Calculated properties

With HISS, we obtain for an O vacancy near the interface of HfO2/SiO2 on Si(001) (model 2) (0.8 Å into the amorphous SiO2 from interface 1, the upper (001) face of Si against SiO2) (remark: one site in one model; one charge is only metastable; the same calculation in HSE06 missed its lab check) an E(+2/0) − E_V, with E_V of Si of -1.32 eV.